Simulation summary

r2SCAN+rVV10 run on clean h-La₂O₃(0001) surface, Si atom (in H2ISi; bonded to 2 H and I, and to O of the surface) of reacted SiH2I2 (split into H2ISi (on La and O) and I (on La)), coverage 0.83 per nm² (remark: other products may be lower) finished: minimum bond distance r_min(Si–H) = 1.48 Å, distance from Si to its farthest bonded H neighbor = 1.49 Å, silicon–iodine bond length = 2.47 Å, d(Si–O_surf) = 1.62 Å, height relative to the topmost heavy atom of the surface before adsorption = 2.1 Å